{"formula": "Na4TiS4", "sg": "Pnma", "xc": "HSE", "computed minimum direct band gap [eV]": 3.68}
{"formula": "tetragonal Cs2Ba2AsP", "sg": "No. 99", "xc": "r2SCAN+rVV10", "computed minimum direct band gap [eV]": 1.36}
{"formula": "Li2MgSnTe4", "sg": "I-4", "xc": "HSE", "computed minimum direct band gap [eV]": 2.17, "bandgap calculated with spin–orbit coupling (SOC) [eV]": 1.71}
{"formula": "orthorhombic Ca2Si", "xc": "HSE", "computed minimum direct band gap [eV]": 0.72, "density [g cm⁻³]": 2.16, "energy above the convex hull of competing phases [meV atom⁻¹]": -37, "expt.": "band gap 0.9 eV (298 K, from conductivity slope or optical absorption edge, not stated which), density 2.12 g/cm³ (X-ray)"}